Cu$_6$Pt$_9$Co$_{31}$Ge$_2$ (space group P3m1) by r²SCAN (remark: the magnetic order is undecided) => largest local moment 2.06 μB, μ$_{0M}$ 1.25 T, absolute spin polarisation at the Fermi level 47 %, energy of the lowest non-ferromagnetic order relative to the ferromagnetic state 1 meV per magnetic atom
Ce3Ni3Sb4 (space group I-43d) by HSE06 => calculated energy band gap 0.89 eV